Computed values

F-43m AlP containing 3.8×10²⁰ cm⁻³ of Ge_Al defects (1.56% of Al sites), neutral dopants in a periodic supercell, undoped r2SCAN lattice parameters, without SOC / LAK on r2SCAN geometries (remark: not checked against measurements; dopant states pin the Fermi level, so the carrier count is an estimate) / Ge share of the CB edge 2.2 % / exchange splitting of the conduction band minimum (minority minus majority spin) 0.007 eV